[DD-PBE0 on HSE06 geometries] monoclinic HfO2, Ca-W pair (Ca_Hf–W_Hf), charge -1, spin 1/2, about C1 symmetry, nucleus: W with 7 O at 1.90 to 2.22 Å, part of the defect and with the most spin (remark: transition-metal guests' couplings missed their lab check; the orbital term is left out, and may be large; the isotropic part lacks core polarization): anisotropic ¹⁸³W hyperfine coupling constant b (A∥ = a + 2b) = 36.0 MHz